Y$_{3}$ZrO (space group Pm$\bar{3}$m, No. 221) / DFT (LDA) / lowest Γ-point phonon frequency excluding acoustic modes (imaginary reported as negative) 136.5 cm-1
MgLa$_{2}$ (space group Cmcm, No. 63), (001) in-plane biaxial strain of -0.5% / DFT (r2SCAN) / lowest Γ-point phonon frequency excluding acoustic modes (imaginary reported as negative) 22.89 cm-1
Fr2CuAgO4 (space group Amm2), +3% uniaxial strain along [100] / hybrid DFT (HSE06) / lowest Γ-point phonon frequency excluding acoustic modes (imaginary reported as negative) 38.12 cm-1
NaK$_{2}$AgO$_{2}$ (space group I4/mmm, No. 139) / PET-OMat-S (machine-learned potential) / lowest Γ-point phonon frequency excluding acoustic modes (imaginary reported as negative) -40.09 cm-1